Within rev-vdW-DF2, a bilayer of MoSSe (S-Mo-Se from the bottom) on MoSSe (Se-Mo-S from the bottom) sliding from AbA BcB to AbA CaC stacking (under a vertical pressure of 8 GPa, sites lettered from the bottom, anions in capitals) (remark: not checked against measurements) is found to have a lattice constant (fixed at the lone layer's) of 3.228 Å, a change in the electrostatic potential step (vacuum above minus below) of 316.3 mV, a switchable 2D polarization (half the magnitude of the change in the vertical dipole per area) of 1.400 pC/m, a 2D elastic constant C11 of one layer of 126.2 N/m and a 2D elastic constant C12 of one layer of 28.2 N/m.
An O atom (neighbours Ga at 1.83 Å (which has 4 O), Ga at 1.93 Å (4 O), Ga at 1.94 Å (5 O)) in In-Ga-O in the amorphous phase (In:Ga at. ratio 1:2) (defect-free quenched configuration #6) was studied in HSE06 ΔSCF on r2SCAN geometries (remark: not checked against measurements; a learned potential made the glass), where its core-level O 1s binding-energy shift (relative to its element's mean in the defect-free film) equals 0.66 eV.
Within RPBE, Zn diffusion along the Cu(111)/Ti(0001) coincidence interface (4:3 coincidence cell, rotation angle 30°, Ti strained by -0.6% and -0.6%) (remark: the same calculation in r2SCAN missed its lab check; an idealized interface; may depend on the cell's width) is found to have a migration barrier of the Zn interstitial or interstitialcy (along [-101]) of 0.49 eV and a migration barrier of the Zn interstitial or interstitialcy (along [1-21]) of 0.49 eV.
Within HISS, oxygen interstitial close to the amorphous Al2O3/amorphous SiO2 interface (0.3 Å into the amorphous SiO2 from interface 2, bonded to 1 Al + 1 O + 1 Si at charge 0, bonded to 3 Al at charge -2) (remark: one site in one model; shallow levels aren't counted; its depth differs with its charge) is found to have a stable charge with the Fermi level at the VBM of amorphous Al2O3 of 0.00 e and a stable charge with the Fermi level at the CBM of amorphous Al2O3 of -2 e.